Computed values

formula	space group	functional	remark	calculated VBM–CBM gap [eV]	expt.
PbBi₂S₄	No. 166	DFT (r2SCAN)	-	1.27	-
Cs₄Hf₂OF₁₂	No. 1	hybrid DFT (HSE06)	-	6.14	-
MgTe₉	No. 5	hybrid DFT (HSE06)	-	0.72	-
KZnH₂F	No. 62	hybrid DFT (HSE06)	-	4.56	-
ErCoSb	No. 216	DFT (r2SCAN)	4f levels left out	0.00	-
W₂Mn₃Si	No. 194	DFT (r2SCAN)	-	0.00	-
Th₃O₄S	No. 166	r²SCAN+rVV10	-	0.40	-
KGa₃Al₂SnP₆	No. 160	hybrid DFT (HSE06)	-	0.74	-
FeIr₅	No. 65	DFT (r2SCAN)	-	0.00	-
MgPa₂O₆	No. 15	r²SCAN0	-	5.92	-
TeO₂	No. 29	HSE06+D3	-	3.32	TeO2 (α, P41212): optical gap 3.75 eV
Li₂Cu₅S₅	No. 194	DFT (r2SCAN)	-	0.00	-